Compound; Functional; Remark; Result
single germanium atom on the (111) face of iridium; RPBE; the same calculation in r2SCAN+rVV10 missed its lab check on barriers; Ed (hopping, easiest direction) 0.166 eV
single ruthenium atom on the (100) face of copper; PBEsol; the same calculation in r2SCAN+rVV10 missed its lab check on barriers; "Ed (hopping, easiest direction) 0.930 eV; barrier for replacement of a surface-layer atom by the adatom (exchange process) 0.704 eV"